optB88-vdW//rev-vdW-DF2 predicts that NH2 on C2H5/Ru(0001) at a precoverage of 3.9 C2H5/nm² (in-plane cell area 1.02 nm²) (remark: the same calculation in rev-vdW-DF2 missed its lab check on clean surfaces) has a formation energy (against NH3(g) and H2(g)) of -0.55 eV and a change in adsorption energy from the clean surface (positive if weaker) of 0.19 eV.

ωB97M-V/SMD//B3LYP-D4 with no outer waters gives the aqueous species AsO(PO4)(OH)³⁻ (trigonal pyramidal, singlet, ligand bound by 1 phosphoryl O; ligand, in any protonation state: phosphate) a HOMO energy of -8.427 eV, a LUMO energy (may be a diffuse state) of 1.344 eV, a continuum solvation energy of -1834.4 kJ/mol and a dipole moment (about the center of mass) of 10.56 D.

r2SCAN meta-GGA gives an O atom (bonded to 1 In and 2 Ga; 3.60 Å from the defect) at an O vacancy with one H 3.4 Å away (charge -1; as H on metal; the missing O was bonded to 3 In and 1 Zn; the metals nearest to the vacant site are Ga at 1.6 Å, In at 1.7 Å, In at 2.4 Å, Zn at 3.0 Å and In at 3.6 Å) in amorphous In-Ga-Zn oxide (In:Ga:Zn = 2:1:1) (remark: such values missed their lab check; a learned potential made the glass; metals trap two of the electrons, and in HSE06 such forms are almost never as stable as charge +1) a quadrupole coupling C_Q of ¹⁷O of 5.97 MHz and a field-gradient asymmetry η of 0.24.

PBEsol on r2SCAN geometries gives the recoil ejection of Hf from the surface of reconstructed m-HfO2(001) with S_O substitutions at 11.4 nm⁻², introduced after reconstruction of the bare surface (Hf launched straight out along the surface normal, 2×Hf-O + 5×Hf-S bonds, 1.36 Å under the highest atom, A = 1.06 nm², T = 0 K) (remark: not checked against measurements) a frozen-atom removal energy (to take neutral Hf far away with every atom frozen) of 17.85 eV.

harmonic transition-state theory on optB88-vdW//rev-vdW-DF2 gives the reaction AlCpCl2* → AlCpCl* + Cl* on Al/Cu-terminated θ-CuAl2(101) (remark: the same calculation in rev-vdW-DF2 missed its lab check on barriers) a log10 of the forward rate constant in s⁻¹ (200 °C) of 12.1, a log10 of the forward rate constant in s⁻¹ (300 °C) of 12.3, a log10 of the forward rate constant in s⁻¹ (400 °C) of 12.4, a log10 of the backward rate constant in s⁻¹ (300 °C, per site at unit coverages) of 12.4 and a log10 of the reaction probability per collision from the gas (300 °C) of 0.0.

PBEsol on HSE06 geometries predicts that a vacancy on the gallium sublattice next to a manganese substitutional on gallium (V_Ga–Mn_Ga) in GaN (gallium(III) nitride) (charge +1, spin 2, about C1 symmetry, nucleus: Mn with 4 N at 1.68 to 1.86 Å, part of the defect and with the most spin) (remark: not checked against measurements; a state with opposed spins is lower; the ground state is unsure) has a quadrupole coupling eQVzz/h of ⁵⁵Mn of -25.3 MHz.

CCSD(T) with measured sublimation enthalpies gives the reaction 2 WOCl4(g) + 3 H2(g) → W(s) + WO2Cl2(g) + 6 HCl(g) a reaction enthalpy at 298 K of 0.73 eV.

HSE06 on r2SCAN geometries gives a Zn atom (bonded to 4 O; 3.40 Å from the defect) at an O vacancy (charge +2; the missing O was bonded to 3 Ga; nearest metals Ga at 2.2 Å, Ga at 2.3 Å, Ga at 2.4 Å, Ga at 2.9 Å and Ga at 3.3 Å) in amorphous gallium zinc oxide with an atomic Ga:Zn ratio of 5:1 (remark: such values missed their lab check; a learned potential made the glass) a quadrupole coupling C_Q of ⁶⁷Zn of -11.1 MHz.

HSE06 on r2SCAN geometries predicts that an O atom (bonded to 2 In and 1 Zn; 3.42 Å from the defect) at an O vacancy (charge 0; the missing O was bonded to 3 In and 1 Zn; nearest metals In at 2.1 Å, In at 2.1 Å, Zn at 2.6 Å, In at 2.9 Å and Zn at 3.7 Å) in amorphous In-Ga-Zn oxide (In:Ga:Zn = 10:1:1) (remark: such values missed their lab check; a learned potential made the glass) has a quadrupole coupling C_Q of ¹⁷O of 4.68 MHz.

r2SCAN+rVV10 with PBEsol's Born charges and ε∞ predicts that MgO (rock salt) with 2 of Mg substituted by Hf plus 2 Mg-site vacancies in 16 formula units (most stable ordering found, relaxed to zero stress, space group C2/m, pc axes ordered a ≤ b ≤ c, single domain at 0 K, clamped lattice) (remark: this method missed its lab check; r2SCAN+rVV10 misses the rise in permittivity seen in real (Be,Mg)O films) has a mean static permittivity of 12.2, a static permittivity along a of 10.2, a static permittivity along b of 13.2 and a static permittivity along c of 13.2.

harmonic transition-state theory on r2SCAN+rVV10//rev-vdW-DF2 gives the reaction Ni(CH2CHCH2)(Cp)* → Ni(cyclo[CCHCHCHCH])(CH2CHCH2)* + H* on Al/Ni-terminated NiAl(110) precovered with 22.4 Ni per nm² (in-plane cell area 0.94 nm²) (remark: the same calculation in rev-vdW-DF2 missed its lab check on clean surfaces' barriers; the surface itself rearranges; may include the slab's own magnetism; the program warned about an electronic state; an adsorbate's ring lies on the surface, and has nearly left its metal; an adsorbed state may be short-lived; the barrier may be too high, as the path starts above the reactants' lowest state; only an estimate, as no saddle converged; may be too fast, as any rise to the separated fragments isn't counted) a log10 of the forward rate constant in s⁻¹ (200 °C) of 6.8, a log10 of the forward rate constant in s⁻¹ (300 °C) of 7.9 and a log10 of the forward rate constant in s⁻¹ (400 °C) of 8.7.

DFT-LDA gives a 4-layer stack of GaS in AbbA CaaC BccB CbbC stacking (sites lettered from the bottom, anions in capitals) (remark: not checked against measurements) a spacing between the facing atomic planes of layers 1 and 2 (from the bottom) of 3.014 Å, a spacing between the facing atomic planes of layers 2 and 3 (from the bottom) of 3.012 Å and a spacing between the facing atomic planes of layers 3 and 4 (from the bottom) of 3.059 Å.

HSE06 hybrid DFT gives Ga_Si near the Si3N4/Al0.25Ga0.75N polar-face interfaces (4.0 Å into the a-Si3N4 layer from interface 1 with the (0001) metal face of Al0.25Ga0.75N, bonded to 4 N) (remark: one site in one model; a metastable level; its rebonding leaves an atom further out short of a bond; involves a charge at which the stack's own anions bond to each other; this method missed its lab check; includes rebonding) a mass-weighted displacement ΔQ between the charge states (+1/0) of 10.7 amu^½ Å.

HISS gives a Si dangling bond (backed by two N and one O) with added NH2 near the interface of Si4O5N2 on Si(001) (4.1 Å into the amorphous Si4O5N2 from interface 1) (remark: one site in one model; shallow levels aren't counted; a lower structure may be missing; the passivant also bonds to other atoms) a stable charge across the gap of Si of 0.00 e.

HSE06 ΔSCF gives an O atom (bonded to 3 Hf at 2.08 to 2.12 Å; 3.1 Å from the defect's centre; 2.4 Å into the amorphous HfO2 from the interface) at a Si dangling bond (backed by three Si) with added F (charge 0; 0.1 Å into the amorphous HfO2 from the interface) in a stack of HfO2/Si(001) (remark: atoms' shifts narrowly missed their lab check; one small model of the interface) a core-level O 1s binding-energy shift (relative to the same atom without the defect) of -0.04 eV.

LAK ΔSCF on r2SCAN geometries gives an O atom (neighbours Zn at 1.95 Å (which has 4 O), Zn at 1.97 Å (4 O), Zn at 2.01 Å (4 O), Ga at 2.05 Å (3 O); 2.4 Å from the defect) at an O vacancy holding one H (charge -1; as H on metal; the missing O was bonded to 2 Ga and 1 Zn; nearest metals Ga at 1.4 Å, Ga at 1.6 Å, Zn at 1.7 Å, Zn at 3.2 Å and Zn at 3.3 Å) in amorphous gallium zinc oxide with an atomic Ga:Zn ratio of 1:5 (remark: not checked against measurements; a learned potential made the glass; it may ionize in a larger cell; metals trap two of the electrons, and in HSE06 such forms are almost never as stable as charge +1; without the cell's charged background, about 0.2 eV higher per unit of positive charge) a core-level O 1s binding-energy shift (relative to its element's mean in the defect-free film) of -0.37 eV.